Simulation summary

reaction of [Co(H2O)6]²⁺ with H2P2O7²⁻ in water to give [Co(H2P2O7)(H2O)4] and 2 H2O, ligand, in any protonation state: pyrophosphate | PBE0-D3(BJ)/SMD//B3LYP-D4 with 12 explicit outer waters (remark: the same calculation in ωB97M-V/SMD missed its lab check; the method's mean absolute error on like measurements is 2.2 log units) | log10 of the binding constant at 25 °C: 3.3
the aqueous equilibrium [Ru(H2O)6]²⁺ + SO4²⁻ ⇌ [Ru(SO4)(H2O)5] + H2O, ligand, in any protonation state: sulfate | ωB97M-V/SMD//B3LYP-D4 with 12 explicit outer waters (remark: this method missed its lab check; the method's mean absolute error on like measurements is 1.8 log units; a structure keeps a stray imaginary mode) | log10 of the binding constant at 25 °C: 4.0 | standard Gibbs energy of reaction at 25 °C: -22.7 kJ/mol
[Mg(H2O)6]²⁺ + SO4²⁻ = [Mg(SO4)(H2O)5] + H2O (aqueous), ligand, in any protonation state: sulfate | LC-ωPBE-D3(BJ)/SMD//B3LYP-D4 with no outer waters (remark: the same calculation in ωB97M-V/SMD missed its lab check; the method's mean absolute error on like measurements is 8.8 log units) | log10 of the binding constant at 25 °C: 8.6
aqueous equilibrium [Sn(H2O)6]⁴⁺ + Cl⁻ ⇌ [SnCl(H2O)5]³⁺ + H2O | PBE0-D3(BJ)/SMD//B3LYP-D4 with 12 explicit outer waters (remark: the same calculation in ωB97M-V/SMD missed its lab check; the method's mean absolute error on like measurements is 2.2 log units) | log10 of the binding constant at 25 °C: 4.7
complex formation equilibrium [Ru(H2O)6]³⁺ + C2H7NO ⇄ [Ru(C2H7NO)(H2O)4]³⁺ + 2 H2O in aqueous medium, ligand, in any protonation state: ethanolamine | PBE0-D3(BJ)/SMD//B3LYP-D4 with 12 explicit outer waters (remark: the same calculation in ωB97M-V/SMD missed its lab check; the method's mean absolute error on like measurements is 2.2 log units) | log10 of the binding constant at 25 °C: 12.1
the aqueous equilibrium [Bi(H2O)8]³⁺ + C4H4O6²⁻ ⇌ [Bi(C4H4O6)(H2O)5]⁺ + 3 H2O, ligand, in any protonation state: L-tartrate | PBE0-D3(BJ)/SMD//B3LYP-D4 with 12 explicit outer waters (remark: the same calculation in ωB97M-V/SMD missed its lab check; the method's mean absolute error on like measurements is 2.2 log units) | log10 of the binding constant at 25 °C: 10.6
ligand substitution [Ba(H2O)9]²⁺ + H2PO4⁻ ⇄ [Ba(H2PO4)(H2O)8]⁺ + H2O in aqueous medium, ligand, in any protonation state: phosphate | ωB97M-V/C-PCM//B3LYP-D4 with no outer waters (remark: the same calculation in ωB97M-V/SMD missed its lab check) | log10 of the binding constant at 25 °C: 3.1
substitution of F⁻ for H2O in [CrF2(H2O)4]⁺ to form [CrF3(H2O)3] in aqueous solution | ωB97M-V/SMD//B3LYP-D4 with 12 explicit outer waters (remark: this method missed its lab check; the method's mean absolute error on like measurements is 1.8 log units) | log10 of the binding constant at 25 °C: 3.6 | standard Gibbs energy of reaction at 25 °C: -20.7 kJ/mol